First-principles data

Crystal & System & Functional & Remark & Quadrupole coupling C_Q of ¹⁷O [MHz] & Field-gradient asymmetry η \\
\hline
InGaZnO4 (amorphous, low density, 5.24 g/cm³) & O atom (bonded to 1 In, 1 Ga and 2 Zn; 2.70 Å from the defect) at an O vacancy (charge +2; the missing O was bonded to 1 In, 1 Ga and 2 Zn; nearest metals In at 2.3 Å, Zn at 2.4 Å, Zn at 2.5 Å, Ga at 2.8 Å and Zn at 3.4 Å) & r2SCAN meta-GGA & such values missed their lab check; a learned potential made the glass & 4.38 & 0.69 \\